First-principles data

[LDA] CuPt-ordered Ga2PAs in R3m: atomic volume = 20.8 Å³ per atom